Simulation summary

## 1T-Sc2CCl2 in P-3m1, No. 164
r²SCAN+rVV10 results
density of states effective mass for electrons: 2.0 m0
conduction-band effective DOS at 300 K: 7.1e+19 cm^-3
energy difference between the first and second conduction bands: 2.95 eV
hole effective mass: 1.9 m0
hole density-of-states effective mass: 4.1 m0
hole effective density of states (Nv) at 300 K: 2.1e+20 cm^-3